Calculated properties

## Al4Sb2AsBi (I-42m, No. 121)
DFT (PBE) results
hole eff. mass (directional harmonic avg.): 0.119 m_0
formation energy referenced to the P-4m2 phases of Al4Sb3Bi and Al4As3Bi: 10.38 meV/atom

## Ti (P6/mmm), (10-10) surface, 18.5 Å film
DFT (PBE) results
near-Fermi-level density of states (DOS, window half-width ≈ 0.2 eV): 1.147 states/eV per atom

## CuThRbS3 (Cmcm, No. 63), neutral Cu vacancy defect (VCu), supercell size: 36 atoms
r2SCAN meta-GGA results
average outward movement of the atoms coordinating the defect site: 0.207 Å
maximum atomic displacement in the host lattice: 0.235 Å

## GaAl2PAs2 (P1, No. 1)
GFN1-xTB (tight binding) results
incompressibility: 66 GPa